First-principles data

## K3NbO4 in Pmn21
r2SCAN results
magnetic moment: 0.0 μB/atom